With transition-state theory on HSE06-D3(BJ)//r2SCAN+rVV10, we obtain for the etch step (*O)3SiF + HF(g) + iPrOH(g) → (*O)2SiF2 + *OH + CH3(CH(CH3)(OH))(g) (HF breaking the Si-O back bond, with iPrOH as the proton's relay) on α-cristobalite SiO2(101) with 4.9 single silanols per nm² (1.63 nm² cell) (remark: r2SCAN+rVV10 missed its lab check on barriers; a higher saddle may lie on the way; a lower path may exist; the products lie above the transition state) a log10(k/s⁻¹) for barrier crossing from the adsorbed state at 25 °C of -14.8, a log10(k/s⁻¹) for barrier crossing from the adsorbed state at 250 °C of -3.4 and a log10(k/s⁻¹) for barrier crossing from the adsorbed state at 600 °C of 2.7.

Calculations on the reaction SiCl4(g) → SiCl3* + Cl* (dissociative adsorption) at the two atoms of the upper terrace's last dimer (bare Si and bare Si) on otherwise H-covered Si(001)-(2×1) with SB steps (rebonded) (4.73 nm² simulation cell) with transition-state theory on HSE06-D3(BJ)//r2SCAN+rVV10 (remark: r2SCAN+rVV10 missed its lab check on barriers; a barrierless path may exist) yield a log10(k/s⁻¹) from the adsorbed state at 800 °C of 10.3 and a log10(k/s⁻¹) from the adsorbed state at 1000 °C of 10.6.